Calculated properties

Formula	Space group	Theory	Remark	Result
beta-Sr2SiO4	P21/c	r2SCAN	-	root mean square displacement (RMSD) of oxygen atoms along a single axis at 0 K 6.1 pm; root mean square displacement (RMSD) of oxygen atoms along a single axis at 300 K 10.0 pm; root mean square displacement (RMSD) of silicon atoms along a single axis at 0 K 4.1 pm; root mean square displacement (RMSD) of silicon atoms along a single axis at 300 K 6.8 pm; root mean square displacement (RMSD) of strontium atoms along a single axis at 0 K 4.1 pm; root mean square displacement (RMSD) of strontium atoms along a single axis at 300 K 8.7 pm
CsZnPO4	Pna21	r2SCAN	has imaginary modes	ε_inf 2.59; n 1.61; n_max − n_min 0.015; optical reflectivity at photon energies below E_g 0.055; α_el 9.74 Å³ per formula unit; max. polar LO freq. 1165 cm-1